Simulation summary

With rev-vdW-DF2, we obtain for the band of the bend of OH bonded to Al and Hf (mixed with the Al-C stretch of CH3 bonded to Al and Hf; the lower in wavenumber of 2 such; one mode per cell) at the reacting site after the step O-H* + AlMe3 → O-AlMe2* + CH4 on hydroxylated (-111)-oriented monoclinic HfO2 surface with 2.3 × 10¹⁴ terminal and 2.3 × 10¹⁴ bridging OH per cm² (supercell cross-section 1.3 nm²) (remark: such values missed their lab check in r2SCAN+rVV10; the product may have lower forms) a harmonic normal-mode frequency of 539 cm-1. With r²SCAN on r²SCAN+rVV10 geometries, we obtain for the adsorbed product of the step N2H4 → NH2* + NH2* (N2H4 dissociates at its N-N bond) on Cu(111) (clean surface) (1.14 nm⁻² coverage) (remark: the product may have lower forms) a work function after adsorption of 4.04 eV. With ωB97X-D3(BJ), we obtain for the vapor-phase silylation Pt(acac)2 + SiH2Cl2 → Pt(SiHCl2)(acac) + Hacac (Hacac: acetylacetone (enol), acac: acetylacetonate) a singlet TS entropy with respect to the isolated reactants (step 1 of 2, 298 K, 1 bar) of -149.4 J/(mol K) and a zero-point energy contribution to the transition-state enthalpy relative to the separated reactants (singlet pathway, step 1 of 2) of -2.5 kJ/mol. Calculations on the O_i–S_C center in 4H-SiC (4H polytype, charge +1, spin 1/2, on the quasi-cubic site of C, about C1 symmetry, nucleus: Si with 4 C at 1.80 to 1.89 Å, 1.8 Å from the atom with the most spin) with HSE06 (remark: this charge is never the stable one; the isotropic part lacks core polarization) yield an isotropic ²⁹Si hyperfine parameter A_iso of 29.7 MHz and an anisotropic ²⁹Si hyperfine constant b (A∥ = a + 2b) of -1.86 MHz. With harmonic transition-state theory on r²SCAN+rVV10//rev-vdW-DF2, we obtain for SiCl4* → SiCl3* + Cl* on Ni/Si-terminated NiSi(111) with 1.7 preadsorbed CH2CHCH2 per nm² (cell cross-section 1.16 nm^2) (remark: the same calculation in rev-vdW-DF2 missed its lab check on clean surfaces' barriers; DFT didn't follow the whole path; may be too fast, as any rise to the separated fragments isn't counted) a decadic logarithm of the forward rate coefficient in s⁻¹ at 200 °C of 6.7, a decadic logarithm of the forward rate coefficient in s⁻¹ at 300 °C of 7.7, a decadic logarithm of the forward rate coefficient in s⁻¹ at 400 °C of 8.4 and a log10 of the reactive sticking coefficient at 300 °C, neglecting site blocking by the layer of -4.1. Calculations on an O atom (bonded to 4 In; 3.06 Å from the defect) at an O vacancy holding two H (charge 0; as two H on metals; the missing O was bonded to 3 In; nearest metals In at 1.8 Å, In at 2.2 Å, In at 2.3 Å, In at 3.1 Å and In at 3.3 Å) in amorphous In-Zn mixed oxide with a molar In-to-Zn ratio of 5:1 with r2SCAN (remark: such values missed their lab check; a learned potential made the glass; includes a lasting rearrangement of the glass) yield an oxygen-17 quadrupolar coupling C_Q of -2.68 MHz and an asymmetry parameter of the nuclear quadrupole interaction of 0.61. With r²SCAN on r²SCAN+rVV10 geometries, we obtain for intact adsorbed GaMe3 on Co(0001) (clean surface) (1.19 nm⁻² coverage) (remark: at best metastable, as a reacted form is lower) a work function after adsorption of 4.58 eV. Calculations on an O atom (of a hydroxyl; neighbours Ga at 1.87 Å (which has 4 O), In at 2.18 Å (6 O); H at 1.028 Å; 1.03 Å from the defect) at interstitial H (charge +1; as a hydroxyl; nearest metals Ga at 2.3 Å, Zn at 2.5 Å, Ga at 2.7 Å, In at 2.7 Å and Ga at 3.0 Å) in non-crystalline In–Ga–Zn oxide with [In]:[Ga]:[Zn] = 3:2:1 (broadening = 1 eV, energy calibrated to expt. ZnO peak) with LAK with a full core hole on r²SCAN geometries (remark: not checked against measurements; a learned potential made the glass) yield a maximum cross-section σ_max of the 1st of 2 O K-edge absorption peaks of 0.81 Mb and an O K-edge absorption cross section at the 2nd of 2 peaks of 1.58 Mb. With r²SCAN+rVV10, we obtain for a vacuum-separated ZrO2 (211) slab containing 5 cation planes and constructed from the antipolar orthorhombic structure (space group Pbca) (Miller indices referred to a 10.1 × 5.3 × 5.1 Å cell, 3 HF adsorbed per 91 Å² surface cell on each side) (remark: not checked against measurements) a distance between cation planes 1 and 2, counting inward from the surface (average of top and bottom faces) of 2.963 Å and a distance between cation planes 2 and 3, counting inward from the surface (average of top and bottom faces) of 2.956 Å. Calculations on the dissociation of [Cd(H3SiO4)(H2O)5]⁺ into [Cd(H3SiO4)(OH)(H2O)4] and H⁺ in aqueous solution (ligand, in any protonation state: silicate) with ωB97M-V/SMD//B3LYP-D4 with 12 explicit outer waters plus a DLPNO-CCSD(T) correction found without them (remark: the same calculation in ωB97M-V/SMD missed its lab check; the method's mean absolute error on like measurements is 1.9 log units) yield a −log₁₀ Ka (T = 25 °C) of 9.9. With HSE06-D3(BJ)//r²SCAN+rVV10, we obtain for the reaction O-H* + ZrCl4 → O-ZrCl3* + HCl (first ligand exchange) on α-Al2O3(0001) after chlorination, with 5.1 terminal Cl/nm² and 5.1 bridging OH/nm² (slab area 1.37 nm² per cell) (remark: not checked against measurements) an initial-state adsorption energy ΔE_ads (negative if energetically favourable) of -0.55 eV, a final-state energy with the by-product desorbed, referenced to the isolated reactants of 1.06 eV, an E_rxn at the preferred site among those considered (non-interacting reactants to non-interacting products) of 0.79 eV and an energy of the adsorbed products relative to the separated reactants, prior to desorption of 1.32 eV. Calculations on the reaction AlH(CH3)2* → AlH(CH3)* + CH3* on Al-terminated Al3Ta(110) precovered with 3.6 N(CH3)2 per nm² (1.4 nm² cell) with harmonic transition-state theory on RPBE//rev-vdW-DF2 (remark: the layer rearranges into a higher form than its reference, and a lower one may exist; any barrier to entering the layer is left out; only an estimate, as no saddle converged) yield a log10 of the reactive sticking coefficient at 300 °C, neglecting site blocking by the layer of -10.3.